Calculated properties

Q: What does r2SCAN+rVV10 give for CsLuZnSe3 in Cmcm?
A: The shear modulus is 21 GPa and the Young's modulus is 51 GPa.

Q: What does r2SCAN give for Nb5Pt in No. 65?
A: The net magnetic moment is 0.0 μB/atom.

Task: estimate the r2SCAN+D4 result for PrO(NO3) in No. 54.
Answer: density 4.81 g/cm³ and energy above competing phases -53 meV/atom

Q: What does r2SCAN+rVV10 give for SrGa3Ge in No. 107?
A: The volume is 21 Å³/atom.

Q: What does r2SCAN give for the Ta2Co3Si (21-30) surface in No. 194?
A: The work function is 4.3 eV.

Q: What does r2SCAN give for the Ag4Hg3Sn2Se9 (01-1) surface in No. 1?
A: The surface energy is 0.2 J/m2.

Task: estimate the r2SCAN result for Cd2ZnTe3 in No. 44.
Answer: electronic permittivity by r2SCAN 7.68

Q: What does r2SCAN give for Pd2Ag2Al in No. 139?
A: The shear modulus is 47 GPa and the Young's modulus is 127 GPa.

Q: What does r2SCAN give for Eu2TiO4 in No. 139?
A: The density is 7.43 g/cm³, the energy above competing phases is -8 meV/atom, the cohesive energy is 6.28 eV/atom and the states at Fermi level is 0.37 per eV per atom.

Q: What does r2SCAN give for the (001) surface of LiNdTiO4 in P4/nmm?
A: The surface energy is 1.0 J/m2.

Task: estimate the r2SCAN+rVV10 result for fluorite-type HgF2.
Answer: density 9.40 g/cm³, energy above competing phases 7 meV/atom and cohesive energy 2.46 eV/atom
In experiments on it, the cohesive energy is 2.25 eV per atom (heats of formation).

Task: estimate the r2SCAN+rVV10 result for LuPt2B in No. 180.
Answer: net magnetic moment 0.0 μB/atom

Q: What does r2SCAN give for Ni2PtSi4 in No. 166?
A: The bulk modulus is 181 GPa.

Task: estimate the r2SCAN result for TiTaN2 in No. 123.
Answer: bulk modulus 327 GPa

Task: estimate the r2SCAN result for two-layer pseudowollastonite (CaSiO3) in C2/c.
Answer: electronic permittivity 2.72, lowest optical vibration at Γ 77 cm⁻¹ and highest vibration at Γ, with the longitudinal shift 1171 cm⁻¹

Task: estimate the r2SCAN+rVV10 result for LaScGa in No. 129.
Answer: density 5.32 g/cm³, energy above competing phases -8 meV/atom, cohesive energy 4.37 eV/atom and states at Fermi level 0.37 per eV per atom